Calculated properties

Crystal & Symmetry & Method & σ$_a$/τ (undoped, 900 K) [×10¹⁸ per Ω m s] & Intrinsic b-axis conductivity per unit relaxation time (σ$_b$/τ) at T = 900 K [×10¹⁸ per Ω m s] & σ$_c$/τ (undoped, 900 K) [×10¹⁸ per Ω m s] \\
\hline
AgYSrTe$_2$Se & Cmcm & HSE06 + spin-orbit coupling & 0.0015 & 0.00089 & 0.00041 \\